Calculated properties

Task: estimate the ωB97M-V//ωB97X-D3(BJ) result for the gas-phase dissociation Te(OiPr)2 → Te(OiPr) + OiPr (remark: not checked against measurements).
Answer: bond dissociation energy at 0 K 2.41 eV

Task: estimate the r2SCAN-D4//ωB97X-D3(BJ) result for the gas-phase reaction Ru(C2H5)Cp(CO)2 + C6H5OH → Ru(OC6H5)Cp(CO)2 + C2H6 (second reactant: a molecular model of a phenolic hydroxyl; surface modeled: an oxidised carbon mask, or a resist) (remark: not checked against measurements).
Answer: transition-state enthalpy at 298 K (relative to the separated reactants, singlet path, step 1 of 2) 129.0 kJ/mol